cubic diindium trioxide, Zn-for-In substitution complexed with a F interstitial (Zn<sub>In</sub>–F<sub>i</sub>), charge -1, spin 1/2, on the In site with 6 O at a mean 2.18 Å, about C1 symmetry, nucleus: In with 1 F at 2.15 Å and 6 O at 2.15 to 2.28 Å, 2.2 Å from the atom with the most spin / PBEsol on HSE06 geometries (remark: the isotropic part lacks core polarization) / isotropic ¹¹⁵In hyperfine coupling a -76.0 MHz / axial ¹¹⁵In hyperfine coupling b (A∥ = a + 2b) 0.74 MHz
InP (indium monophosphide), Ga-for-P substitution (Ga<sub>P</sub>), charge 0, spin 1, about C3v symmetry, nucleus: In with 3 P at 2.54 to 2.57 Å and 1 Ga at 2.69 Å, 2.69 Å from the atom with the most spin, mean of 3 alike / PBEsol on HSE06 geometries (remark: the ground state is unsure; the isotropic part lacks core polarization) / isotropic ¹¹⁵In hyperfine coupling a 261 MHz / axial ¹¹⁵In hyperfine coupling b (A∥ = a + 2b) 37.7 MHz
wurtzite GaN in P63mc, In on Ga's site next to interstitial F, charge 0, spin 1/2, about C1 symmetry, nucleus: In with 4 N at 2.12 to 2.14 Å, part of the defect, 3.44 Å from the atom with the most spin / DD-PBE0 on HSE06 geometries (remark: this charge is never the stable one; the isotropic part lacks core polarization) / isotropic ¹¹⁵In hyperfine coupling a -1.27 MHz / axial ¹¹⁵In hyperfine coupling b (A∥ = a + 2b) 0.33 MHz
monoclinic HfO2 in P21/c, C on O's site next to In on Hf's site, charge 0, spin 1/2, on the O site with 3 Hf at a mean 2.08 Å, about C1 symmetry, nucleus: In with 5 O at 2.05 to 2.42 Å and 1 C at 2.10 Å, part of the defect, 2.1 Å from the atom with the most spin / r²SCAN on HSE06 geometries (remark: the isotropic part lacks core polarization) / isotropic ¹¹⁵In hyperfine coupling a -385 MHz / axial ¹¹⁵In hyperfine coupling b (A∥ = a + 2b) 6.55 MHz
InGaZnO4 in P2/m, Mn on Ga's site, Ga and Zn ordered in rows, charge -1, spin 5/2, about Cs symmetry, nucleus: In with 6 O at 2.17 to 2.23 Å, 3.66 Å from the atom with the most spin / HSE06 (remark: the isotropic part lacks core polarization) / isotropic ¹¹⁵In hyperfine coupling a 8.12 MHz / axial ¹¹⁵In hyperfine coupling b (A∥ = a + 2b) 0.43 MHz